Formula; Case; Theory; Remark; Result
2H-phase MoS2 (P63/mmc) with 4.17% Re-for-Mo substitution (dopant concentration 7.7×10²⁰ cm⁻³); neutral dopants periodically arranged in the layered bulk, cell fixed to the undoped r2SCAN+rVV10 one, spin-orbit interaction omitted; LAK on r²SCAN+rVV10 geometries; not checked against measurements; number of free electrons per dopant 1
CdSe:Br (wurtzite, P6₃mc) with Br replacing 1.39% of the Se atoms (2.4×10²⁰ cm⁻³); regular array of uncharged dopant atoms, r2SCAN+rVV10-optimized cell of the undoped host, spin-orbit effects omitted; r2SCAN; not checked against measurements; number of free electrons per dopant 1
Se-doped 3C-SiC (F-43m) with 3.12% of the Si sites substituted (1.5×10²¹ cm⁻³); without spin-orbit coupling, r2SCAN cell size and shape kept as before doping, periodically spaced neutral dopants, local point group -43m; LAK on r²SCAN geometries; "not checked against measurements; another form is close in energy, and other methods may prefer it"; number of free electrons per dopant 2
Se-doped 3C-SiC (F-43m) with 6.25% of the C sites substituted (3.0×10²¹ cm⁻³); regularly spaced neutral dopants, constrained to the pristine r2SCAN cell, no SO coupling; HSE06 on r²SCAN geometries; not checked against measurements; "number of free electrons per dopant 2; calculated band gap of the undoped host 2.223 eV"